TiNbMoSi [P4mm]
functional: GGA-PBEsol
lowest optical phonon at the zone centre (negative if imaginary): 157.9 cm⁻¹
resistivity from phonons at 300 K (in the basal plane): 29.41 μΩ cm
resistivity from phonons at 300 K (along c): 41.49 μΩ cm
electron-phonon coupling constant λ: 0.591
electrons' mean free path at 300 K: 3.377 nm

trigonal Bi2CdK2Sn [P3m1]
functional: HSE
lowest optical phonon at the zone centre (negative if imaginary): 17.18 cm⁻¹

BaZrAs2 [P63/mmc]
functional: GGA-PBEsol
formation energy: -1.1 eV per atom

orthorhombic B2Nb [Pmmn], constrained to the WB2 lattice
functional: BEEF-vdW
calculated band gap: 0.0 eV
experiment: unstrained B2Nb (AlB2 type, P6/mmm): band gap = 0 eV (a metal, no gap)

InSbS3 [Cmc21]
functional: vdW-DF3-opt2
formation energy: -0.5 eV per atom

orthorhombic AgCu2Ru [Pmm2]
functional: GGA-PBEsol
bulk modulus: 184 GPa

tetragonal CuRh [P4mm]
functional: PET-OMat-S (machine-learned potential)
elastic constant C44: 108.7 GPa
Poisson's ratio (Hill average): 0.313
longitudinal speed of sound in a polycrystal: 5.207 km/s
transverse speed of sound in a polycrystal: 2.716 km/s
elastic Debye temperature: 383.8 K

tetragonal AlMoPt2 [P4/mmm]
functional: GGA-PBEsol
elastic constant C13: 204.2 GPa
elastic constant C33: 342.4 GPa
elastic constant C44: 103.7 GPa
Poisson's ratio (Hill average): 0.321
longitudinal speed of sound in a polycrystal: 5.135 km/s
transverse speed of sound in a polycrystal: 2.636 km/s

tetragonal Cu2MgSnTe4 [I-42m]
functional: GGA-PBEsol
formation energy: -0.3 eV per atom

tetragonal ordered Zr2Si0.5Ge0.5 [I422]
functional: TM
volume: 19 Å³ per atom

trigonal Ba3STe2 [P-3m1]
functional: WC
mean electron effective mass: 0.40 electron masses

monoclinic As2W [C2/m], ε_biax = +1% in the (001) plane, all other strains zero
functional: GGA-PBEsol
lowest optical phonon at the zone centre (negative if imaginary): 114.7 cm⁻¹

trigonal ordered GaSb0.75As0.25 [P3m1]
functional: vdW-DF3-opt2
density of states within about 0.2 eV of the Fermi level: 0.040 states/eV per atom

trigonal CGe4Sn3 [P3m1], +2% [0001] uniaxial strain, lateral dimensions fixed
functional: HSE03
remark: doubtful
density of states within about 0.2 eV of the Fermi level: 0.118 states/eV per atom

TaNi2Pb [Fm-3m]
functional: GGA-PBEsol
density of states within about 0.2 eV of the Fermi level: 0.468 states/eV per atom
mean Fermi velocity: 4.650 10⁵ m/s
shear modulus (Hill average): 35.47 GPa
Young's modulus (Hill average): 99.96 GPa
elastic constant C11: 201.9 GPa
elastic constant C12: 174.2 GPa

tetragonal Br2Li4O [I4/mmm], under uniaxial strain of +2.25% in the [110] direction
functional: r²SCAN
volume: 15 Å³ per atom